DFT results

cotunnite-type ZrO2 (Pnma, #62); DFT-PBEsol (remark: doubtful: two programs disagree under PBEsol); real part of the complex refractive index at 193 nm 3.368; vs observed: ZrO2 (phase not stated): refractive index = 2.2 (mean index)
Al8Pt7Ru (Pm-3m, #221); LAK; real part of the complex refractive index at 193 nm 2.287; extinction coefficient at 193 nm 1.637